DFT results

Task: estimate the r2SCAN meta-GGA result for VGe [P2_13].
Answer: unscreened plasma energy of the conduction electrons 3.45 eV, lowest plasmon energy ħω_pl 19.75 eV, solar absorptance of an opaque sample 46 %, daylight transmittance of a 10 nm film 22 % and interband ε_2 averaged over 800–2500 nm 32

Task: estimate the r2SCAN meta-GGA result for Hf4CuInC2 [P-6m2].
Answer: unscreened plasma energy of the conduction electrons 3.56 eV, minimum Drude plasma frequency over polarization directions 1.85 eV, lowest plasmon energy ħω_pl 15.20 eV, plasmonic quality factor −ε_1/ε_2 at 633 nm 0.11, solar absorptance of an opaque sample 46 % and daylight transmittance of a 10 nm film 39 %

Task: estimate the r2SCAN meta-GGA result for Zr5Ru4In [P4/mmm].
Answer: unscreened plasma energy of the conduction electrons 2.59 eV, minimum Drude plasma frequency over polarization directions 2.12 eV, lowest plasmon energy ħω_pl 12.24 eV, solar absorptance of an opaque sample 43 %, daylight transmittance of a 10 nm film 20 % and hyperbolic bandwidth 0.00 eV

Q: What does r2SCAN meta-GGA give for Nb2PtSi2 [C2/m]?
A: The unscreened plasma energy of the conduction electrons is 2.14 eV, the minimum Drude plasma frequency over polarization directions is 1.87 eV, the lowest plasmon energy ħω_pl is 20.67 eV, the solar absorptance of an opaque sample is 45 %, the daylight transmittance of a 10 nm film is 21 % and the hyperbolic bandwidth is 0.00 eV.

Task: estimate the r2SCAN meta-GGA result for SrLa2Ga6 [P6/mmm].
Answer: unscreened plasma energy of the conduction electrons 3.06 eV, lowest plasmon energy ħω_pl 12.80 eV, solar absorptance of an opaque sample 51 %, daylight transmittance of a 10 nm film 34 %, hyperbolic bandwidth 0.00 eV and interband ε_2 averaged over 800–2500 nm 23

Q: What does r2SCAN meta-GGA give for Sc3IrO [Pm-3m]?
A: The unscreened plasma energy of the conduction electrons is 4.62 eV, the lowest plasmon energy ħω_pl is 8.94 eV, the solar absorptance of an opaque sample is 43 %, the daylight transmittance of a 10 nm film is 34 % and the interband ε_2 averaged over 800–2500 nm is 23.

Q: What does r2SCAN meta-GGA give for Sr5Au4Ge [P4/mmm]?
A: The unscreened plasma energy of the conduction electrons is 4.62 eV, the minimum Drude plasma frequency over polarization directions is 3.09 eV, the lowest plasmon energy ħω_pl is 10.92 eV, the plasmonic quality factor −ε_1/ε_2 at 633 nm is 0.95, the solar absorptance of an opaque sample is 37 % and the daylight transmittance of a 10 nm film is 59 %.

Task: estimate the r2SCAN meta-GGA result for Ac4Rh3 [C2/m].
Answer: unscreened plasma energy of the conduction electrons 3.28 eV, minimum Drude plasma frequency over polarization directions 2.93 eV, lowest plasmon energy ħω_pl 11.27 eV, solar absorptance of an opaque sample 49 %, daylight transmittance of a 10 nm film 24 % and hyperbolic bandwidth 0.00 eV

Task: estimate the r2SCAN meta-GGA result for YPd6Zn6 [Immm].
Answer: unscreened plasma energy of the conduction electrons 4.84 eV, minimum Drude plasma frequency over polarization directions 4.49 eV, plasmonic quality factor −ε_1/ε_2 at 633 nm 0.61, solar absorptance of an opaque sample 33 %, daylight transmittance of a 10 nm film 30 % and hyperbolic bandwidth 0.00 eV

Task: estimate the r²SCAN+rVV10 result for Ba2Se [P-3m1].
Answer: unscreened plasma energy of the conduction electrons 1.13 eV, minimum Drude plasma frequency over polarization directions 0.92 eV, lowest plasmon energy ħω_pl 8.40 eV, solar absorptance of an opaque sample 78 %, daylight transmittance of a 10 nm film 82 % and hyperbolic bandwidth 0.00 eV

Task: estimate the r2SCAN meta-GGA result for ZrAgZn [P6_3/mmc].
Answer: unscreened plasma energy of the conduction electrons 4.66 eV, minimum Drude plasma frequency over polarization directions 2.64 eV, lowest plasmon energy ħω_pl 13.90 eV, plasmonic quality factor −ε_1/ε_2 at 633 nm 0.40, solar absorptance of an opaque sample 37 % and daylight transmittance of a 10 nm film 18 %

Q: What does r2SCAN meta-GGA give for ordered Hf0.375Zr0.625N [R-3m]?
A: The unscreened plasma energy of the conduction electrons is 7.56 eV, the minimum Drude plasma frequency over polarization directions is 7.17 eV, the lowest plasmon energy ħω_pl is 3.35 eV, the width of the transparent window on the high-energy side of the plasmon is 0.01 eV, the plasmonic quality factor −ε_1/ε_2 at 633 nm is 8.1 and the solar absorptance of an opaque sample is 11 %.

Task: estimate the r2SCAN meta-GGA result for CaMg2Rh2 [P4/mbm].
Answer: unscreened plasma energy of the conduction electrons 3.57 eV, minimum Drude plasma frequency over polarization directions 2.95 eV, lowest plasmon energy ħω_pl 6.59 eV, plasmonic quality factor −ε_1/ε_2 at 633 nm 0.05, solar absorptance of an opaque sample 44 % and daylight transmittance of a 10 nm film 29 %

Q: What does r2SCAN meta-GGA give for Nb3VW4 [P4/mmm]?
A: The unscreened plasma energy of the conduction electrons is 7.57 eV, the minimum Drude plasma frequency over polarization directions is 6.82 eV, the lowest plasmon energy ħω_pl is 14.56 eV, the plasmonic quality factor −ε_1/ε_2 at 633 nm is 0.16, the solar absorptance of an opaque sample is 33 % and the daylight transmittance of a 10 nm film is 19 %.

Task: estimate the r2SCAN meta-GGA result for Ca3Ga4Ge2 [C2/m].
Answer: unscreened plasma energy of the conduction electrons 3.00 eV, minimum Drude plasma frequency over polarization directions 2.66 eV, lowest plasmon energy ħω_pl 13.53 eV, solar absorptance of an opaque sample 55 %, daylight transmittance of a 10 nm film 21 % and hyperbolic bandwidth 0.00 eV

Q: What does r2SCAN meta-GGA give for Pt3Ag2 [P-3m1]?
A: The unscreened plasma energy of the conduction electrons is 6.88 eV, the minimum Drude plasma frequency over polarization directions is 4.33 eV, the plasmonic quality factor −ε_1/ε_2 at 633 nm is 0.81, the solar absorptance of an opaque sample is 28 %, the daylight transmittance of a 10 nm film is 29 % and the hyperbolic bandwidth is 0.00 eV.